Calculated properties

Crystal & Space group & Case & Functional & Remark & Substitution energy [eV] \\
\hline
NbRh & Pmma & Hf substituting for Nb (site 2 of 2), 1 in 12 & PET-MAD-S 1.6 (machine-learned potential) & - & -0.64 \\
NiAs-type PtSn & P63/mmc, hexagonal & Au_{Sn} center, 1/16 substitution & DFT-PBEsol & - & 1.33 \\
Ni2In3 & P-3m1 & Cu substituting for In (11-fold site), 1 in 18 & DFT (r2SCAN) & doubtful & 0.75 \\
strontium palladium indium arsenide (Sr2Pd4InAs3) & C222, orthorhombic & La_{Sr} center, 1/6 substitution & optB88-vdW & doubtful: it includes the strain energy of another functional's geometry & -0.42 \\
strontium rhodium bismuth antimonide (Sr2Rh4BiSb3) & C222, orthorhombic & Cd_{Sb} center (5-fold site), 1/9 substitution & DFT (r2SCAN) & - & 1.42 \\
Ti-Ir-Ga compound TiIr2Ga & P4/mmm, tetragonal & Al_{Ga} center, 1/8 substitution & optB88-vdW & doubtful: it includes the strain energy of another functional's geometry & -0.99 \\
natisite-type Na2TiGeO5 & - & Ga_{Ge} center, 1/4 substitution & BEEF-vdW & doubtful: it includes the strain energy of another functional's geometry & 1.66 \\
bismuth molybdenum oxide (Bi6MoO12) & R-3, rhombohedral & P_{O} center (next to 2 Bi), 1/24 substitution & hybrid DFT (HSE06) & doubtful: the cells may differ in a second way, such as a distortion that only some of them made, so their differences needn't come from the stated change & 4.73 \\